| Formula | Symmetry | Functional | Result |
|---|---|---|---|
| IrTe2S6 | C2/m | r2SCAN+rVV10 | ⟨q_Bader⟩(Ir) 0.64 e; ⟨q_Bader⟩(Te) 1.20 e; ⟨q_Bader⟩(S) -0.51 e |
| CsNiPaS3 (cesium nickel protactinium sulfide) | P21/m | r2SCAN+rVV10 | average volume per atom 26.2 Å^3/atom |
| Y4MgCr3O12 (yttrium magnesium chromium oxide) | P-1 | r2SCAN+U | distance to the convex hull 5 meV atom⁻¹; ρ 5.51 g/cm3 |
| Ac2RhBr (actinium rhodium bromide) | R-3m | r2SCAN+rVV10 | reflectance trough wavelength 550 nm; dip reflectivity R_dip 30 % |
| Ba3NbO6 | P1 | DFT-r2SCAN | Ba 5p orbital occupancy per atom 5.9; occupied Ba 5p band centre relative to the VBM -10.66 eV; Nb 4d orbital occupancy per atom 2.6; occupied Nb 4d band centre relative to the VBM -2.98 eV; O 2p orbital occupancy per atom 5.1; occupied O 2p band centre relative to the VBM -1.58 eV |
| Tl3Ge2Cl7 | I4/mmm | r2SCAN+rVV10 | basal-plane hole effective mass 0.12 mₑ |
| TlRa2Cu2CmO7 | Pmm2 | r2SCAN+U | mean Tl Bader volume 19.8 Å³; mean Ra Bader volume 25.3 Å³; mean Cu Bader volume 10.6 Å³; mean atomic basin volume of curium from Bader analysis 15.9 Å³; mean O Bader volume 13.3 Å³ |
| HoCr2Si2 (holmium chromium silicide) | I4/mmm | DFT-r2SCAN | ρλ along the worst axis 26.0 ×10⁻¹⁶ Ω m² |
| FeSeO4·H2O | C2/c | r2SCAN+U shifted to the HSE06 gap | energy at which direct absorption first reaches 1 per micrometre 3.82 eV; calculated excess of the optical onset over the energy gap 0.81 eV; energy at which direct absorption first reaches 10 per micrometre 5.48 eV; direct-transition absorption coefficient α(589 nm) 0.00 per μm; theoretical maximum power conversion efficiency of a 0.5 μm thick solar cell from direct absorption 0.8 % |
| Sc2InP | R-3m | DFT-r2SCAN | ΔHf -1.06 eV atom⁻¹ |
| intermetallic NiBi2 | C2/m | DFT-r2SCAN | C44 27.4 GPa; C55 11.4 GPa; C66 14.3 GPa; C15 -4.4 GPa; C25 -0.7 GPa; C35 -6.3 GPa |
| CaPd2Ge (calcium palladium germanide) | Cmcm | DFT-r2SCAN | imaginary part of the interband dielectric function at 3 eV 7.1; imaginary part of the interband dielectric function at 5 eV 4.1 |
| intermetallic Hf4AgAu | P4/mmm | DFT-r2SCAN | σ_abs/V for a small spherical nanoparticle in water at λ = 400–700 nm 12 μm²/μm³; σ_abs/V for a small spherical nanoparticle in water at λ = 700–1350 nm 4.8 μm²/μm³ |
| intermetallic TaNb14Au | P4/mmm | DFT-r2SCAN | bare conduction-electron plasma energy Ep 6.20 eV; ħω of the lowest plasmon 12.20 eV; negative of the ratio of the real to the imaginary part of the permittivity at 633 nm 0.43; αs (opaque sample) 31 %; visible transmittance T_vis at a film thickness of 10 nm 19 %; width of the photon-energy range with hyperbolic dispersion 0.00 eV |
| intermetallic Mg4Cu2In3 | C2/m | DFT-r2SCAN | reflectivity for light of wavelength 450 nm 76 %; reflectivity for light of wavelength 550 nm 73 %; reflectivity for light of wavelength 633 nm 71 %; reflectivity for light of wavelength 650 nm 71 % |
| Ho2Re3Si5 | P4/mnc | DFT-r2SCAN | mean Ho Bader volume 15.2 Å³; mean Re Bader volume 19.5 Å³; mean Si Bader volume 15.0 Å³ |